Computed values

Nb3Ag2O7F3 in P2_1, #4 by r2SCAN meta-GGA → density ρ 5.79 g/cm3, cohesive energy 5.64 eV per atom
TiSi2N4 in P2_1/m, #11 by r2SCAN meta-GGA → computed Eg (direct) 2.45 eV
Bi4AgTe3 in R-3m, #166, (0001) slab by r2SCAN+D4 → surface formation energy 0.2 J/m2
SbSBr in Pnma, (101) surface by r2SCAN+rVV10 → surface formation energy 0.2 J/m2
Al3Co2La in P6/mmm, #191 by r2SCAN meta-GGA (remark: the magnetic order is undecided) → net magnetic moment μ 0.5 μB per atom
TiB2O5 in Pbcn, #60 by r2SCAN meta-GGA → density ρ 2.98 g/cm3, ΔE vs. competing phases 11 meV per atom, cohesive energy 6.74 eV per atom
Sc2CoMgSbI4 in P3m1, #156, (01-13) slab, non-spin-polarized by r2SCAN+rVV10 (remark: may be polar) → surface formation energy 0.6 J/m2
L10 AgSbTe2, (210) slab by r2SCAN+rVV10 → surface formation energy 0.4 J/m2
La5Ge3 in P63/mcm, (10-12) surface by r2SCAN+rVV10 → surface formation energy 0.9 J/m2
AgAl(CO3)(OH)2 in Imma by r2SCAN+rVV10 → net magnetic moment μ 0.0 μB per atom
TaRu3 in Pm-3m by GGA-PBEsol → shear elastic modulus 146 GPa, tensile modulus 378 GPa
CaBAsO5 in P3_1, #144, neutral O vacancy (V_O), in the oxygen-rich limit by r2SCAN meta-GGA → formation enthalpy 2.1 eV
InCaS2Cl in P3m1, #156, substitutional Na impurity at the Ca site (Na_Ca) by the study of a defect (r2SCAN+rVV10, against HSE06's band edges, with one trapped carrier's self-interaction removed) → energy of formation of the defect with the Fermi energy at the gap centre, in the growth limit that favours it 1.19 eV
NbTaK2O6 in Amm2, #38, (011) slab by r2SCAN meta-GGA → surface formation energy 0.9 J/m2
Ca2TeS in P6_3/mmc, #194 by r2SCAN+rVV10 → atomic volume 27 Å3/atom
In4Sc6Ag5Li5O20 in C2/m, #12, (130) slab by r2SCAN meta-GGA → IP 5.4 eV
RbK2TaO8 in I-42m, #121 by HSE06 hybrid DFT → computed Eg (direct) 5.62 eV
Sr3Sc4O9 in R3 by HSE06 hybrid DFT → atomic volume 14 Å3/atom
InNaGe2N4 in Pc, #7 by r2SCAN meta-GGA → density ρ 5.46 g/cm3, ΔE vs. competing phases 17 meV per atom, cohesive energy 4.06 eV per atom
Sc2HgS4 in Fd-3m, #227 by an optimally tuned hybrid (PBE-based, with a spin-orbit correction) → computed Eg^dir − Eg (optimally tuned hybrid) 0.00 eV
Co15AuGa16 in Fm-3m, (111) surface by r2SCAN meta-GGA → surface formation energy 1.6 J/m2
SiB31P32 in R3m, #160 by r2SCAN+rVV10 → shear elastic modulus 145 GPa, tensile modulus 338 GPa
NaLi2As in Fm-3m, interstitial H by the study of a defect (r2SCAN+rVV10, against HSE06's band edges, with one trapped carrier's self-interaction removed) → energy of formation of the defect with the Fermi energy at the gap centre, in the growth limit that favours it 1.86 eV
ZnCaO2 in R-3m, #166 by HSE06 hybrid DFT → computed Eg (direct) 4.73 eV, density ρ 4.93 g/cm3, ΔE vs. competing phases 117 meV per atom